{"formula": "Al3B2N6Sc", "sg": "P1", "xc": "PET-MAD-S 1.6+D3(BJ) (machine-learned potential)", "softest optical mode frequency at q = 0 (negative if unstable) [cm^-1]": 241.5}